Within r²SCAN, monoclinic Sr2PtAgZn6 (space group C2/m) is found to have a formation energy of -0.31 eV/atom.
Within r²SCAN, trigonal TbAl2Si2 (space group P-3m1) is found to have a formation energy of -0.43 eV/atom.
Within r²SCAN, orthorhombic Sc5Hf (space group Amm2) is found to have a formation energy of 0.03 eV/atom.
orthorhombic CsNaPdAs2 (space group Cmcm) was studied in r2SCAN+rVV10, where its formation energy equals -0.60 eV/atom.
Within r2SCAN+U, NiFe2V3(PO4)6 (space group P1) is found to have a formation energy of -2.33 eV/atom.
hexagonal LaMgAl (space group P63/mmc) was studied in r²SCAN, where its formation energy equals -0.29 eV/atom.
Within r2SCAN+U, triclinic Ce2U3O10 (space group P-1) is found to have a formation energy of -3.74 eV/atom.
tetragonal germanium(IV) oxide (space group I-4m2) was studied in r²SCAN, where its formation energy equals -1.73 eV/atom. Experiment gives GeO2 (phase not stated) a formation enthalpy of -580 kJ/mol (298 K).
Within r²SCAN, monoclinic TmTiO3Cl (space group C2/m) is found to have a formation energy of -3.44 eV/atom.
Within r²SCAN, Ba2CaPd4In3 (space group P-4m2) is found to have a formation energy of -0.68 eV/atom.
Within r²SCAN, orthorhombic ordered Ta0.5Nb0.5Ni3 (space group Pmm2) is found to have a formation energy of -0.31 eV/atom.
monoclinic LiTl3Ce2Se6 (space group C2/m) was studied in r2SCAN+rVV10, where its formation energy equals -1.29 eV/atom.
Within r²SCAN, tetragonal CeOsGe3 (space group I4mm) is found to have a formation energy of -0.52 eV/atom.
Within r²SCAN, tetragonal CaCoAs2 (space group P4/nmm) is found to have a formation energy of -0.69 eV/atom.
monoclinic Rb2GeO3 (space group P21/c) was studied in r²SCAN, where its formation energy equals -1.89 eV/atom.
Within r²SCAN, orthorhombic Hf4CuGa3 (space group Pmm2) is found to have a formation energy of -0.46 eV/atom.
monoclinic Na2CoPd2O6 (space group C2/m) was studied in r2SCAN+U, where its formation energy equals -1.17 eV/atom.
Within r²SCAN, monoclinic LaYNi (space group P21/m) is found to have a formation energy of -0.21 eV/atom.
LaY2InN (space group P4/mmm) was studied in r²SCAN, where its formation energy equals -1.09 eV/atom.
Mg4In4Ga (space group I4/mmm) was studied in r²SCAN, where its formation energy equals -0.08 eV/atom.
orthorhombic NaAm2S3 (space group Immm) was studied in r²SCAN, where its formation energy equals -2.03 eV/atom.
triclinic Sr4(BO3)2(O2) (space group P-1) was studied in r²SCAN, where its formation energy equals -2.83 eV/atom.
rhombohedral Ti3Rh3Ga2 (space group R3m) was studied in r²SCAN, where its formation energy equals -0.81 eV/atom.
Within r2SCAN+rVV10, monoclinic (ClO2)SbF6 (space group P2/c) is found to have a formation energy of -1.66 eV/atom.
tetragonal La2Rh3PtP4 (space group P-4m2) was studied in r²SCAN, where its formation energy equals -1.21 eV/atom.
monoclinic NaCuInBr6 (space group C2) was studied in r2SCAN+rVV10, where its formation energy equals -0.94 eV/atom.
Within r2SCAN+rVV10, C14H8Br2 (space group P21) is found to have a formation energy of 0.03 eV/atom.
monoclinic Na2MgMn2O6 (space group C2/m) was studied in r2SCAN+U, where its formation energy equals -2.19 eV/atom.
Within r²SCAN, cubic In3Sb5O12 (space group I-43m) is found to have a formation energy of -1.57 eV/atom.
Within r2SCAN+rVV10, monoclinic C18H20N2 (space group P21/c) is found to have a formation energy of -0.03 eV/atom.
trigonal Cs3AcSb2O6 (space group P-3m1) was studied in r2SCAN+rVV10, where its formation energy equals -2.18 eV/atom.
K3Cu2NiBr9 (space group C2/m) was studied in r2SCAN+U+rVV10, where its formation energy equals -1.05 eV/atom.